{"formula": "monoclinic ZrO2", "sg": "P21/c", "case": "C on O's site next to La on Zr's site", "xc": "HSE06", "total magnetic moment in charge state +3 [Bohr magnetons]": 0, "total magnetic moment in charge state 0 [Bohr magnetons]": 1, "total magnetic moment in charge state -1 [Bohr magnetons]": 0, "total magnetic moment in charge state -3 [Bohr magnetons]": 0}
{"formula": "MnP2S8", "sg": "P-1", "xc": "r2SCAN+rVV10", "exfoliation energy per unit area [meV/Å^2]": 14.2, "exfoliation energy per atom [meV atom⁻¹]": 64, "single-layer ionisation potential [eV]": 6.00, "χ (monolayer) [eV]": 5.33}